Calculated properties

triclinic In₅AlAs₂P₄ (space group P1) / PET-OMAD-S (machine-learned potential) / bulk modulus: 63 GPa
ZrTiSnS₆, 2D form / r2SCAN / electron affinity: 6.0 eV
monoclinic Fe₃Si₄ (space group C2/m), (010) slab, d_slab = 5.4 Å / PBEsol / net magnetic moment: 0.5 μB/atom
monoclinic Eu₂Zn₃In (space group Cm) / r2SCAN / density of states within about 0.4 eV of the Fermi level: 1.933 states/eV per atom / spin polarisation near the Fermi level: 72.59 % / largest spin moment on one atom: 6.913 μB / energy of mixing from EuIn2 and EuZn2 in the Imma structure: 2.207 meV/atom
tetragonal YCuBC (space group P4/nmm) / HSE06 (remark: doubtful: it includes the strain energy of another functional's geometry) / formation energy: -0.4 eV/atom
Pb4Sn4S4TeSe3 (space group Cm) / PET-OMat-S (machine-learned potential) (remark: doubtful: the cells may differ in a second way, such as a distortion that only some of them made, so their differences needn't come from the stated change) / volume: 28 Å³/atom
rhombohedral B₄PAs₂Sb (space group R3m), germanium-on-boron substitution (Ge_{B}) (next to 4 As), substitution level 1/16 / PBEsol+D3 (remark: doubtful: it includes the strain energy of another functional's geometry) / substitution energy: 2.1 eV
trigonal Li₂BaMnV₂O₈ (space group P3̄), neutral interstitial lithium (Liᵢ), 42-atom supercell / HSE06 / largest shift of a host atom: 0.301 Å
tetragonal ScSbSe (space group P4/nmm) / PBEsol / volume: 23 Å³/atom
trigonal Ba₃NbTi₂O₉ (space group P3̄m1), neutral niobium antisite on the barium site (Nb_{Ba}) (site 1 of 2), 30-atom supercell, referenced to the pure elements / PET-MAD-S 1.6 (machine-learned potential) / formation energy: 5.3 eV
HfPd3 (space group R-3m), (0001) surface, 11.5 Å film / HSE06 (remark: doubtful: it includes the strain energy of another functional's geometry) / surface energy: 1.6 J/m2
orthorhombic BaPbSr₂Hf₂S₈ (space group Amm2) / PET-OMat-S (machine-learned potential) / volume: 27 Å³/atom
alpha-cristobalite GeO2 (space group P41212), (101) surface, 4.1 Å film / HISS / ionization energy: 10.3 eV
Ruddlesden–Popper Sr3Ti2O7 (space group I4/mmm), Bi substituting for Ti, 1 in 8 / PBEsol (remark: doubtful) / substitution energy: 8.6 eV
cubic BaPdGe (space group P2₁3) / PET-OMat-S (machine-learned potential) / formation energy: -0.7 eV/atom
rhombohedral CaPdCuZn (space group R3m), (112̄0) slab, d_slab = 4.3 Å / HSE06 / density of states within about 0.2 eV of the Fermi level: 0.310 states/eV per atom